Computed values

HfSnS2Se2, sheet
functional: HSE03
electron affinity: 6.12 eV

Hf2Zr3Al (R32)
functional: DFT (PBEsol)
volume: 21.0 Å³ per atom